DFT results

ilmenite MgTiO$_3$ by DD-r2SCANH => calculated E$_g$ 6.18 eV [experimental value: band gap 3.7 eV (298 K)]
(NO$_2$)AgF$_4$ in P-1 by r2SCAN+rVV10 => calculated E$_g$ 1.94 eV
Ca$_3$Mg$_3$W$_2$O$_{12}$ in R3 by r2SCAN meta-GGA => mass density 5.44 g cm⁻³, cohesive energy (E$_{coh}$) 5.98 eV per atom
Cs$_2$RbFeF$_6$ in Fm-3m by r2SCAN+U (remark: the magnetic order is undecided) => largest atom-resolved magnetic moment 4.10 μB, volume magnetization μ$_{0M}$ 0.30 T, E(lowest non-FM order) − E(FM) 0.0 meV per magnetic atom